Calculations on a Ga atom (with a share of the trapped electrons; neighbours O at 1.88, 1.88 and 1.93 Å; nearest metal In at 2.64 Å; 2.56 Å from the defect) at interstitial H (charge -1; as a hydroxyl; nearest metals Zn at 2.4 Å, Zn at 2.4 Å, In at 2.5 Å, Ga at 2.6 Å and In at 2.6 Å) in a-InGaZnO4 obtained at a quenching rate of 270 K ps⁻¹ with HSE06 on r2SCAN geometries (remark: such values missed their lab check; a learned potential made the glass; metals trap two of the electrons, and in HSE06 such forms are almost never as stable as charge +1; the sign means little, as η is near 1) yield a ⁷¹Ga NMR quadrupolar coupling parameter C_Q of 9.0 MHz and an EFG asymmetry parameter η of 0.76.